Computed values

tetragonal TiAlN$_{2}$ (I4$_{1}$/amd, No. 141), iron interstitial, an ordered alloy by PBEsol on r2SCAN geometries -> local magnetic moment on Fe 0 Bohr magnetons